DFT results

r²SCAN+rVV10 gives Cu_{i} in Ge4S3Se (P-1) (an ordered alloy) a Bader charge of the Cu atom in charge state +1 of 0.39 e and a Bader charge of the Cu atom in charge state -1 of 0.26 e.